First-principles data

1. WF6 adsorbed on bare θ-TaN(0001), ending in Ta, coverage 1.12 per nm², intact: rev-vdW-DF2 (remark: the surface is metastable, as it has a lower form; at best metastable, as a reacted form is lower in r2SCAN+rVV10) shortest F_ads–Ta_surf bond distance 2.06 Å